Calculated properties

| Crystal | System | Method | Remark | Result |
|---|---|---|---|---|
| a free-standing (-111) film of 5 cation layers cut from monoclinic (P21/c) HfO2 | with 1 HF taken up on each face per 44 Å² cell | r2SCAN on r2SCAN+rVV10 geometries | not checked against measurements; sensitive to the arrangement of H | absolute vacuum-level difference between the two surfaces 0.73 eV |
| freestanding (101)-oriented tetragonal Hf0.5Zr0.5O2 (P42/nmc) thin film with a thickness of 5 cation layers | hkl relative to a 3.6 Å × 3.6 Å × 5.2 Å cell, alternating Hf and Zr cation planes, each surface covered with 1 HF per 45 Å² cell | r2SCAN+rVV10 | not checked against measurements; sensitive to the arrangement of H | absolute vacuum-level difference between the two surfaces 0.08 eV; Δ(E_vac − E_VBM) relative to the bare film (bulk VBM, mean of the two faces) 0.21 eV |
| freestanding (001)-oriented tetragonal ZrO2 (P42/nmc) thin film with a thickness of 4 cation layers | indexing cell 3.6 Å × 3.6 Å × 5.2 Å, H2O uptake of 2 per 26 Å² per side | HSE06 on r2SCAN+rVV10 geometries | not checked against measurements; the film left that phase as it relaxed, and what it became depends on the search; sensitive to the arrangement of H | absolute vacuum-level difference between the two surfaces 0.01 eV |
| a free-standing (01-12) film of 8 cation layers cut from α (corundum, R-3c) Ga2O3 | indexed on a 5.0 × 5.0 × 13.4 Å cell, with 3 H2O taken up on each face per 27 Å² cell | LDA on r2SCAN+rVV10 geometries | not checked against measurements; some molecules are loosely bound and turn easily; sensitive to the arrangement of H | absolute vacuum-level difference between the two surfaces 0.01 eV |